At the DFT (r2SCAN) level, alpha-iron tetraphosphide (space group P2$_{1}$/c) shows a Froehlich coupling parameter of the electron polaron of 0.167, an electron-polaron binding energy E$_{b}$ of 7.8 meV, an electron effective mass including polaronic renormalisation of 0.64 m_0, a valence-band Fröhlich constant of 0.225, a polaron binding energy E$_{p}$ (holes) of 10 meV and a polaron-renormalized hole effective mass of 1.1 m_0.